First-principles data

At the PBE level, SrPbZrTiO6 (space group Pmm2) (remark: doubtful: the cell and its end members may not have kept one structure) shows a ΔE_mix vs. P4mm SrPbTi2O6 and P4mm SrPbZr2O6 of -0.916 meV/atom.